DFT results

SnPb₃S₄ (Pm3̄m) / DFT (r2SCAN) (remark: doubtful: the cell and its end members may not have kept one structure) / mixing enthalpy with respect to Fm3̄m PbS and Fm3̄m SnS: 5.894 meV/atom
ZrTiSi2 (Pmn21), (100) surface, 5.5 Å film / DFT (PBE) (remark: doubtful: it includes the strain energy of another functional's geometry) / surface energy σ: 1.84 J m-2